First-principles data

With r²SCAN+rVV10, we obtain for ScTiSbO₆ (Pnc2, #30) a total magnetic moment per atom of 0.00 Bohr magnetons per atom. With DFT (r2SCAN), we obtain for TiFeSi (Pnma, #62) an energy of the lowest non-ferromagnetic order relative to the ferromagnetic state of 22.6 meV per magnetic atom. Calculations on ScInHfS₅ (R3̄m, #166) with r²SCAN+rVV10 yield an E_f of -1.55 eV atom⁻¹. Calculations on CaMnHf₂Se₆ (C2/m, #12) with DFT (r2SCAN) yield a total magnetic moment per atom of 0.00 Bohr magnetons per atom. With DFT (r2SCAN), we obtain for Li2BeCl4 (I-42d) a total magnetic moment per atom of 0.00 Bohr magnetons per atom. Calculations on NaSc₃Ti₅V₆N₁₅ (C2, #5) with DFT (PBEsol) yield an incompressibility of 242 GPa. Calculations on the (110) surface of SrCr4N4 (I4/m) with DFT (r2SCAN) yield a WF of 1.37 eV. Calculations on NaFeAl₄O₈ (P2/m, #10) with r²SCAN+U yield an incompressibility of 188 GPa. Calculations on FeCo₂Ga₄ (R3̄m, #166) with DFT (r2SCAN) yield a cell volume per atom of 13.1 Å^3/atom. Calculations on Si₂B₁₁P (Cmc2₁, #36) with diffusion Monte Carlo on cohesion (with LDA's fixed nodes) yield an atomisation energy per atom calculated with diffusion QMC of 5.74 eV atom⁻¹. Calculations on Sr₃MgGeP₄ (P2₁/c, #14) with DFT (r2SCAN) yield a calculated band-gap energy of 1.16 eV. With r²SCAN+rVV10, we obtain for HgZn₄Se₅ (C2, #5) a total magnetic moment per atom of 0.00 Bohr magnetons per atom. Calculations on Hf₂V₅Ni₃ (Pmma, #51) with DFT (r2SCAN) (remark: the magnetic order is undecided) yield a total magnetic moment per atom of 0.09 Bohr magnetons per atom. With r²SCAN+rVV10, we obtain for a (120)-oriented C₅H₄ surface (P1, #1) a surface energy γ of 0.13 J m⁻². With DFT (r2SCAN), we obtain for K3LiGe4 (Pnma) a cell volume per atom of 29.2 Å^3/atom. With r²SCAN+rVV10, we obtain for GeSi₂Se₆ (Fdd2, #43) an E_f of -0.43 eV atom⁻¹. Calculations on Sr₇Ni₂Pd₁₅ (P3̄m1, #164) with DFT (r2SCAN) yield an E_f of -0.56 eV atom⁻¹. With r²SCAN+U, we obtain for MnGeO2(BO3) (P21/c) a cell volume per atom of 11.4 Å^3/atom. Calculations on Ba2Sc2Se5 (C2/m) with DFT (r2SCAN) yield a crystallographic density Dx of 4.87 g/cm3, an energy above the convex hull of competing phases of 78 meV atom⁻¹ and a cohesion energy of 4.86 eV atom⁻¹. Calculations on Ba3IrO5 (P4212) with DFT (r2SCAN) yield a cell volume per atom of 18.2 Å^3/atom. Calculations on Cd2Ga3P3Se2 (Cmc21) (no spin) with r²SCAN+rVV10 yield a cell volume per atom of 23.1 Å^3/atom. With r²SCAN+U, we obtain for Mo₂O₅ (C2/c, #15) a total magnetic moment per atom of 0.00 Bohr magnetons per atom. With spin-polarised G0W0@HSE06 (with r²SCAN+U's spin-orbit coupling added), we obtain for Cu₃HgMnSbO₆ (P1, #1) a CBM spin splitting (G0W0+SOC, HSE06 starting point) of 0.00 eV, a SOC-corrected G₀W₀ bandgap (HSE06 starting point) of 1.88 eV and an E(lowest empty d) − E_CBM (G₀W₀/HSE06 + SOC) of 4.73 eV. With r²SCAN+rVV10, we obtain for YMoSbO7 (P21/m) a total magnetic moment per atom of 0.00 Bohr magnetons per atom. With r²SCAN+rVV10, we obtain for Cs2InBi (I41cd) a modulus of rigidity (G) of 7 GPa and a Young's modulus E of 17 GPa. Calculations on Mn2VS3 (Cmcm) with r²SCAN+rVV10 yield a maximum atomic magnetic moment μ_max of 4.20 Bohr magnetons, a saturation magnetization of 0.00 T and an energy of the lowest non-ferromagnetic order relative to the ferromagnetic state of -229 meV per magnetic atom. Calculations on Hf₃V₇CrAl (P3m1, #156) with DFT (r2SCAN) yield a cell volume per atom of 16.2 Å^3/atom. Calculations on LiNbO3-type MgSiO₃ with DFT (r2SCAN) yield an incompressibility of 243 GPa. Measurements on MgSiO3 (ilmenite) find a bulk modulus of 212 GPa (isothermal). Calculations on SiTeO₅ (P2₁, #4) with r²SCAN+rVV10 yield a cell volume per atom of 12.9 Å^3/atom. With r²SCAN+rVV10, we obtain for Ni₃RuSb₃ (P6₃/mmc, #194) a cell volume per atom of 16.9 Å^3/atom. Calculations on A15 Nb₃Sn (Pm3̄n, #223) with DFT (r2SCAN) yield a crystallographic density Dx of 8.84 g/cm3, an energy above the convex hull of competing phases of -69 meV atom⁻¹, a cohesion energy of 5.87 eV atom⁻¹ and an electronic density of states at the Fermi level N(EF) of 1.38 per eV per atom. In experiments on it, the density is 8.92 g/cm³. Calculations on Cr₂SnO₅ (C2/c, #15) with r²SCAN+U+rVV10 yield a maximum atomic magnetic moment μ_max of 2.39 Bohr magnetons, a saturation magnetization of 0.00 T and an energy of the lowest non-ferromagnetic order relative to the ferromagnetic state of -56 meV per magnetic atom.